Task: estimate the HSE06 on r2SCAN geometries result for an O atom (bonded to 1 In and 2 Ga at 1.87 to 2.11 Å) in amorphous InGaZnO4 of low density (5.53 g/cm³) (defect-free, quenched sample 7) (remark: such values missed their lab check; a learned potential made the glass).
Answer: oxygen-17 quadrupolar coupling C_Q 6.22 MHz